{"compound": "P at the Σ5 symmetric tilt grain boundary on the (210) plane with [001] tilt axis in fcc Ir", "system": "0.83 nm² per solute atom", "method": "r²SCAN", "remark": "this method missed its lab check", "segregation energy at the most stable site, relative to a substitutional site in bulk Ir (negative = favorable segregation) [eV]": -2.19}
{"compound": "Cl at the coincidence interface of Ir(111) with N-terminated TiN(111)", "system": "one solute atom per 1.02 nm², matched at 16:13 surface cells, rotated by 13.9°, TiN strained by 0.8% and 0.8%", "method": "RPBE", "remark": "not checked against measurements; an idealized interface, with no sites tried inside the TiN", "segregation energy at the most stable site, relative to a substitutional site in bulk Ir (negative = favorable segregation) [eV]": -3.78}
{"compound": "Th at the coincidence interface of Ir(111) with O-terminated α-quartz SiO2(0001)", "system": "substituting for Ir 0.4 Å from the interface plane, towards the SiO2, one solute atom per 0.83 nm², matched at 13:4 surface cells, rotated by 13.9°, SiO2 strained by -0.4% and -0.4%", "method": "r²SCAN", "remark": "not checked against measurements; an idealized interface, with no sites tried inside the SiO2; the partner has distorted; the solute relaxes over 1 Å off that site", "solute binding energy relative to a substitutional site in bulk Ir, negative if bound [eV]": -7.65}